DFT results

| crystal | case | functional | remark | energy relative to the polar Pca21 film [meV per formula unit] |
|---|---|---|---|---|
| polar orthorhombic ZrO₂ (space group 29) with cation-site Sc at 6.25% and compensating O vacancies on 1.56% of the O sublattice | coherent with the (111) plane of the polar phase at 0% biaxial strain, in its own most stable orientation, one SQS supercell (Zr₃₀Sc₂O₆₃) | r2SCAN+rVV10 | not checked against measurements | -0.2 |
| t-ZrO₂ (P42/nmc) | epitaxially strained to the (111) plane of the polar phase at -1% biaxial strain, in its own lowest-energy orientation | PBEsol | the same calculation in r2SCAN+rVV10 missed its lab check | 21.8 |
| antipolar Pbca phase of Hf₀.₅Zr₀.₅O₂ with La substituted on 6.25% of the cation sites and 1.56% of the O sites vacant for charge compensation | coherent with the (111) plane of the polar phase at -3% biaxial strain, in its own most stable orientation, one SQS supercell (Hf₁₅Zr₁₅La₂O₆₃) | LDA | not checked against measurements | -2.3 |
| t-Hf₀.₅Zr₀.₅O₂:Sc (P42/nmc) with 6.25% Sc on the cation sublattice and 1.56% charge-compensating V_O on the O sublattice | coherent with the (111) plane of the polar phase at -3% biaxial strain, in its own most stable orientation, one SQS supercell (Hf₁₅Zr₁₅Sc₂O₆₃) | r2SCAN | the same calculation in r2SCAN+rVV10 missed its lab check; the tetragonal cell is distorted, and is tetragonal only on average | -33.0 |
| tetragonal (P42/nmc) HfO2 with Ba on 3.12% of the cation sites and compensating vacancies on 1.56% of the O sites | clamped to the polar phase's (111) plane at +1% biaxial strain, in its own lowest orientation, one quasi-random Hf31BaO63 cell | PBEsol | the same calculation in r2SCAN+rVV10 missed its lab check; the tetragonal cell is distorted, and is tetragonal only on average | 41.2 |
| charge-compensated Ca-doped HfO₂, space group Pbcn (No. 60), 3.12% cation-site doping, 1.56% of O sites vacant | coherent with the (001) plane of the polar phase at -3% biaxial strain, in its own most stable orientation, one SQS supercell (Hf₃₁CaO₆₃) | PBEsol | not checked against measurements | 20.3 |
| cerium-doped tetragonal-phase HfO₂ (P42/nmc), doping level 6.25% of cation sites | coherent with the (111) plane of the polar phase at -3% biaxial strain, in its own most stable orientation, one SQS supercell (Hf₃₀Ce₂O₆₄) | HSE06 on r2SCAN+rVV10 geometries | the same calculation in r2SCAN+rVV10 missed its lab check; the tetragonal cell is distorted, and is tetragonal only on average | -57.1 |
| vacancy-compensated Ba-doped ZrO₂ (monoclinic, P21/c) with 3.12% Ba on cation sites and 1.56% vacancies on O sites | coherent with the (001) plane of the polar phase at -3% biaxial strain, in its own most stable orientation, one SQS supercell (Zr₃₁BaO₆₃) | HSE06 on r2SCAN+rVV10 geometries | not checked against measurements | -33.6 |